First-principles data

Ga-substituted ZnTe (F-43m, 1.56% Ga occupancy on the Zn site, 2.8×10²⁰ cm⁻³), r2SCAN+rVV10-optimized lattice of the undoped material, ordered uncharged dopants by r2SCAN (remark: not checked against measurements) -> mean lattice strain Δa/a on cell relaxation 0.105 %, solute lattice expansion coefficient (linear strain per solute number density) 3.77 Å³, calculated lattice-strain contribution to the doping-induced band gap change -0.016 eV
Te-doped GaSb (F-43m, 6.25% of Sb sites substituted, 1.1×10²¹ cm⁻³), r2SCAN+rVV10-optimized lattice of the undoped material, ordered uncharged dopants by r2SCAN (remark: rough, as the carriers share unlike valleys) -> mean lattice strain Δa/a on cell relaxation 0.408 %, solute lattice expansion coefficient (linear strain per solute number density) 3.71 Å³
α-Ga2O3 (R-3c) with F on 4.17% of the O sites (2.6×10²¹ cm⁻³), periodic array of neutral dopants, at the undoped r2SCAN lattice by r2SCAN (remark: not checked against measurements) -> mean lattice strain Δa/a on cell relaxation 0.685 %, c-axis strain εc for an unconstrained cell 0.620 %, in-plane lattice strain (⊥ c) on relaxing the cell 0.717 %, solute lattice expansion coefficient (linear strain per solute number density) 2.64 Å³, calculated lattice-strain contribution to the doping-induced band gap change -0.231 eV
BP (F-43m) with Ge on 3.12% of the P sites (1.3×10²¹ cm⁻³), periodic array of neutral dopants, at the undoped r2SCAN lattice by r2SCAN (remark: not checked against measurements) -> mean lattice strain Δa/a on cell relaxation 0.158 %, solute lattice expansion coefficient (linear strain per solute number density) 1.18 Å³, calculated lattice-strain contribution to the doping-induced band gap change 0.007 eV
heavily selenium-doped 3C-SiC (F-43m, doping concentration 3.0×10²¹ cm⁻³, 6.25% C-site substitution), regularly spaced neutral dopants, constrained to the pristine r2SCAN cell by r2SCAN (remark: not checked against measurements) -> mean lattice strain Δa/a on cell relaxation 1.389 %, solute lattice expansion coefficient (linear strain per solute number density) 4.59 Å³, calculated lattice-strain contribution to the doping-induced band gap change 0.027 eV
HfS2 in space group P-3m1 doped to 3.1×10²⁰ cm⁻³ with Nb on the Hf sublattice (2.08% of sites), bulk layered crystal, periodic array of neutral dopants, at the undoped r2SCAN+rVV10 lattice, site symmetry 2/m by r²SCAN+rVV10 (remark: not checked against measurements; another form is close in energy, and other methods may prefer it) -> mean lattice strain Δa/a on cell relaxation -0.060 %, c-axis strain εc for an unconstrained cell -0.006 %, in-plane lattice strain (⊥ c) on relaxing the cell -0.087 %, solute lattice expansion coefficient (linear strain per solute number density) -1.94 Å³, calculated lattice-strain contribution to the doping-induced band gap change -0.006 eV
InAlP2:Ge (P-4m2, 12.5% of In sites, [Ge] = 1.4×10²¹ cm⁻³), long-range-ordered alloy, regularly spaced neutral dopants, constrained to the pristine r2SCAN cell by r2SCAN (remark: not checked against measurements) -> mean lattice strain Δa/a on cell relaxation -0.270 %, c-axis strain εc for an unconstrained cell -0.040 %, in-plane lattice strain (⊥ c) on relaxing the cell -0.385 %, solute lattice expansion coefficient (linear strain per solute number density) -1.98 Å³, calculated lattice-strain contribution to the doping-induced band gap change -0.026 eV
Cl-substituted ZnTe (F-43m, 3.12% Cl occupancy on the Te site, 5.6×10²⁰ cm⁻³), r2SCAN+rVV10-optimized lattice of the undoped material, ordered uncharged dopants by r2SCAN (remark: not checked against measurements) -> mean lattice strain Δa/a on cell relaxation -0.024 %, solute lattice expansion coefficient (linear strain per solute number density) -0.42 Å³, calculated lattice-strain contribution to the doping-induced band gap change 0.004 eV
Cd-doped SiGe (F-43m, 6.25% of Si sites substituted, 1.5×10²¹ cm⁻³), long-range-ordered alloy, regularly spaced neutral dopants, constrained to the pristine r2SCAN cell by r2SCAN (remark: not checked against measurements) -> mean lattice strain Δa/a on cell relaxation 0.495 %, solute lattice expansion coefficient (linear strain per solute number density) 3.38 Å³, calculated lattice-strain contribution to the doping-induced band gap change 0.023 eV
ZnTe (F-43m) with Na on 3.12% of the Zn sites (5.6×10²⁰ cm⁻³), periodic array of neutral dopants, at the undoped r2SCAN+rVV10 lattice by r2SCAN (remark: not checked against measurements) -> mean lattice strain Δa/a on cell relaxation 0.273 %, solute lattice expansion coefficient (linear strain per solute number density) 4.91 Å³, calculated lattice-strain contribution to the doping-induced band gap change -0.042 eV
diamond (Fd-3m) with Tl on 1.56% of the C sites (2.8×10²¹ cm⁻³), periodic array of neutral dopants, at the undoped r2SCAN lattice by r2SCAN -> mean lattice strain Δa/a on cell relaxation 1.731 %, solute lattice expansion coefficient (linear strain per solute number density) 6.25 Å³